Computed values

YRh2Sn (I4/mmm, #139) by OFR2 => near-Fermi-level density of states (DOS, window half-width ≈ 0.4 eV) 0.469 states/eV per atom
Cs2Li3Br5 (C2/m, #12) by DFT-HSE06 => a-axis lattice constant 15.78 Å, b-axis lattice constant 4.394 Å, c-axis lattice parameter 10.16 Å